Computed values

Calculations on an adlayer of CN on Al/Co-terminated CoAl(110) (0.91 nm² cell) with rev-vdW-DF2 (remark: may be far too high, as forms that rebuild the surface were set aside) yield a work function (12.1 per nm²) of 7.89 eV and a mean Bader charge per adsorbate (12.1 per nm²) of -0.92 e.
Calculations on bare Mo(110) following sulfur adsorption, 3.6 × 10¹⁴ cm⁻² S added (0.84 nm² cell) with RPBE//r2SCAN+rVV10 (remark: r2SCAN+rVV10 missed its lab check on level shifts) yield a work function of 4.70 eV and a change in work function from the unmodified surface of 0.32 eV.